* Sc2PdAu (P4/mmm): r2SCAN enthalpy of formation -0.88 eV per atom
* Sc2TiRu2 (Cmmm): r2SCAN enthalpy of formation -0.55 eV per atom